First-principles data

Calculations on Ti3Cr3CN5 [P3m1] with HSE06 (remark: not the ground state) yield a DOS within ~0.4 eV of E_F of 0.158 states/eV per atom, a near-E_F spin polarization of -11.65 % and a maximum site-projected spin moment of 2.657 μ_B.
Calculations on Ta6WC7 [C2/m] with GGA-PBEsol yield a DOS within ~0.4 eV of E_F of 0.343 states/eV per atom.
With LDA (VWN), we obtain for a neutral Hf vacancy in HfZrAl4 [F-43m] (24-atom cell) a DOS within ~0.4 eV of E_F of 0.431 states/eV per atom.
With r²SCAN, we obtain for zirconium on the titanium site in Ti2Si3 [P6_3/mmc] (site fraction 1/16) a DOS within ~0.4 eV of E_F of 0.484 states/eV per atom.